Computed values

formula; case; method; remark; result
amorphous Al₂O₃/monolayer MoS₂ stack; "O atom (bonded to 2 Al at 1.71 to 1.72 Å with an angle of 116°; 0.0 Å from the defect's centre; 1.1 Å into the amorphous Al2O3 from the interface) at an O dangling bond (backed by two Al) (charge -1; 1.1 Å into the amorphous Al2O3 from the interface) in a stack"; PBEsol ΔSCF on HSE06+D3(BJ) geometries; "atoms' shifts narrowly missed their lab check; one small model of the interface; includes a wider rearrangement of the stack"; O 1s binding energy shift arising from final-state effects, relative to the average line inside the amorphous Al₂O₃ in the absence of the defect -0.45 eV
hydroxylated wurtzite ZnO(0001), with 5.6 bridging OH per nm²; "surface O atom (bonded to Zn, and to Si of the adsorbate; accepting an H bond from O; 0.6 Å above the adsorbate-free surface's top heavy atom) beside reacted SiH2Cl2 (split into ClH2Si (on O) and Cl (on Zn)), coverage 0.92 per nm²"; r²SCAN ΔSCF on r²SCAN+rVV10 geometries; "its lab check passed, but had no case like this; the slab has an unscreened polarization field; other products may be lower"; final-state component of the O 1s CLS (referenced to the substrate line) 0.96 eV